Computed values

r2SCAN+rVV10 predicts that a freestanding ZrO2 membrane with (001) faces and 6 cation layers, derived from the polar oIII polymorph (Pca2_1) (polar axis c, with 1 × (3 O replaced by 2 N) on each face per 27 Å² cell, faces named by its polarization as cut) (remark: not checked against measurements; the film left that phase as it relaxed, and what it became depends on the search) has an average nearest-neighbour bond length in cation plane 1 starting from the polarisation's positive face of 2.092 Å, an average nearest-neighbour bond length in cation plane 2 starting from the polarisation's positive face of 2.147 Å, an average nearest-neighbour bond length in cation plane 3 starting from the polarisation's positive face of 2.127 Å, an average nearest-neighbour bond length in cation plane 4 starting from the polarisation's positive face of 2.135 Å, an average nearest-neighbour bond length in cation plane 5 starting from the polarisation's positive face of 2.149 Å and an average nearest-neighbour bond length in cation plane 6 starting from the polarisation's positive face of 2.083 Å.

r2SCAN+rVV10 predicts that a free-standing (100) slab of tetragonal (P42/nmc) HfO2 with 8 cation layers (3 adsorbed HF per face per 37 Å² surface unit cell, indices based on a 3.6 × 3.6 × 5.2 Å unit cell) (remark: not checked against measurements; it may have no barrier to the lower form; only metastable) has a bond length averaged over cation layer 1 as counted from each of the two surfaces of 2.083 Å, a bond length averaged over cation layer 2 as counted from each of the two surfaces of 2.143 Å, a bond length averaged over cation layer 3 as counted from each of the two surfaces of 2.135 Å and a bond length averaged over cation layer 4 as counted from each of the two surfaces of 2.143 Å.

r2SCAN+rVV10 predicts that a free-standing (101) film of 4 cation layers cut from polar orthorhombic (Pca21) Hf0.5Zr0.5O2 (polar axis c, Hf and Zr in alternate planes, with 1 × (OH⁻ added on the positive face and H⁺ added on the negative face) per 37 Å² cell) (remark: not checked against measurements) has an average nearest-neighbour bond length in cation plane 1 starting from the polarisation's positive face of 2.059 Å, an average nearest-neighbour bond length in cation plane 2 starting from the polarisation's positive face of 2.149 Å, an average nearest-neighbour bond length in cation plane 3 starting from the polarisation's positive face of 2.141 Å and an average nearest-neighbour bond length in cation plane 4 starting from the polarisation's positive face of 2.072 Å.

r2SCAN+rVV10 predicts that a free-standing (100) film of 2 cation layers cut from rutile (P42/mnm) TiO2 (bare) (remark: not checked against measurements; the film left that phase as it relaxed, and what it became depends on the search) has a bond length averaged over cation layer 1 as counted from each of the two surfaces of 1.869 Å.